Computed values

formula; system; theory; remark; result
a-InGaZnO₄ (cooling rate 270 K/ps); "In atom (bonded to 6 O; 2.55 Å from the defect) at an O vacancy (charge +2; the missing O was bonded to 3 In and 1 Zn; nearest metals In at 1.8 Å, Zn at 2.2 Å, In at 2.4 Å, In at 2.6 Å and Zn at 3.3 Å)"; DFT (r2SCAN); "such values missed their lab check, which had only other elements; a learned potential made the glass; includes a lasting rearrangement of the glass"; "quadrupole coupling C_Q of ¹¹⁵In -310 MHz; field-gradient asymmetry η 0.45"
amorphous SiO₂ with 4.1 OH groups/nm²; "O atom (in a molecule with no bond to the surface; bonded to C; accepting an H bond from O) of intact adsorbed CF3COOH, surface coverage 0.69 nm⁻²"; r2SCAN ΔSCF on r2SCAN+rVV10 geometries; "not checked against measurements; one small patch, and a learned potential made the glass; the surface is metastable, as it has a lower form"; "core-level O 1s binding-energy shift (relative to O bonded to C in gaseous CF3COOH) -0.69 eV; initial-state part of the O 1s shift (relative to O bonded to C in gaseous CF3COOH) 0.32 eV; final-state (screening) part of the O 1s shift (relative to O bonded to C in gaseous CF3COOH) -1.01 eV"